First-principles data

When LiAlO2 [P41212] is calculated with evGW0 from r²SCAN, the minimum vertical QP gap in eigenvalue-only self-consistent GW with fixed W (evGW0) is 8.62 eV. We ran evGW0 from r²SCAN on orthorhombic SrCaSi [Pnma] and found that its minimum vertical QP gap in eigenvalue-only self-consistent GW with fixed W (evGW0) is 1.08 eV.